First-principles data

Within transition-state theory on HSE06-D3(BJ)//r²SCAN+rVV10 with a ωB97M-V cluster correction, the etch step (*O)3SiF + H2O(g) → (*O)2SiF(OH) + *OH (H2O breaking the Si-O back bond) on amorphous SiO₂ with 1.4 × 10¹⁴ free OH groups/cm² (attack on the 1.66 Å bond of the Si with pre-reaction bonds to F (1.58 Å) and O (1.62, 1.64, 1.66 Å), in a cell of 1.45 nm²) (remark: r2SCAN+rVV10 missed its lab check on barriers; a higher saddle may lie on the way; one patch of a glass that a learned potential made; one site of one small amorphous model; the surface is metastable, as it has a lower form) is found to have a log₁₀[r(1 Torr, 250 °C)/s⁻¹] for reaction from the gas phase (r per free site) of 0.9, a log₁₀[r(1 Torr, 600 °C)/s⁻¹] for reaction from the gas phase (r per free site) of 1.3, a decadic logarithm of the barrier-crossing rate constant in s⁻¹ from the adsorbed state at 25 °C of -0.1, a decadic logarithm of the barrier-crossing rate constant in s⁻¹ from the adsorbed state at 250 °C of 5.0 and a decadic logarithm of the barrier-crossing rate constant in s⁻¹ from the adsorbed state at 600 °C of 7.6.